Simulation summary

compound, space group, case, method, remark, Eb (positive if bound) [eV]
Mo, Im-3m, "Al_Mo–Cl_Mo defect pair, 108-site supercell, 3.23 Å apart, on lattice sites 3.15 Å apart, sharing 2 host neighbours", PBEsol on rescaled r2SCAN geometries, the same calculation in r2SCAN missed its lab check on indium's pairs in Cu and Ag; may not be converged with the k-mesh, -0.082